Calculated properties

Compound & Space group & Case & Method & Result \\
\hline
Ca2Pd3 & Immm & - & DFT-PBEsol & DOS within ~0.2 eV of E$_{F}$ 0.350 states/eV per atom; Hill-averaged shear modulus G$_{H}$ 29.61 GPa; isotropic Young's modulus in the Voigt–Reuss–Hill (VRH) scheme 79.27 GPa; intraband plasma frequency ω$_{p}$ (isotropic average) 3.595 eV; mean ρ$_{0}$ × λ over crystal directions 23.55 10⁻¹⁶ Ω m²; VRH Poisson's ratio 0.339 \\
In$_{2}$MgPd$_{3}$ & P$\bar{3}$m1, #164 & - & AM05 & DOS within ~0.4 eV of E$_{F}$ 0.354 states/eV per atom; ΔE$_{mix}$ vs. Pm$\bar{3}$m PdIn and Pm$\bar{3}$m PdMg -47.58 meV/atom \\
BaGa2SeSTe2 & Ama2 & - & r2SCAN+D3(BJ)-ATM & average electron effective mass 0.38 m_0 \\
Ga$_{4}$LaSr & I$\bar{4}$m2, #119 & - & vdW-DF2 & DOS within ~0.2 eV of E$_{F}$ 0.813 states/eV per atom \\
SnSi$_{3}$ & R$\bar{3}$m, #166 & - & DFT-PBEsol & lowest optical phonon frequency at Γ (imaginary shown as negative) 48.29 1/cm \\
MgAg2SiSe2S2 & Pc & - & PET-OMAD-S (machine-learned potential) & volume per atom 23 Å^3/atom \\
AlIn$_{3}$As$_{2}$Sb$_{2}$ & P3m1, #156 & uniaxial strain ∥ [0001]: +2% & hybrid DFT (HSE06) & calculated band gap 0.0 eV \\
TaSr$_{2}$NO$_{3}$ & Cmcm, #63 & - & GW (G₀W₀@r2SCAN) & calculated band gap 2.1 eV \\